{"formula": "gaseous Mg(NiPr2)2", "xc": "PBE0-D3(BJ)", "Mg-N distance (centre to ligand) [Å]": 1.913, "intrinsic atomic orbital charge on the central Mg [e]": 1.57, "Bader charge on the central Mg [e]": 1.68}
{"formula": "gaseous Mg(iPr-fmd)2", "case": "iPr-fmd: N,N'-diisopropylformamidinato", "xc": "PBE0-D3(BJ)", "Mg-N distance (centre to ligand) [Å]": 2.057, "intrinsic atomic orbital charge on the central Mg [e]": 1.56, "Bader charge on the central Mg [e]": 1.72}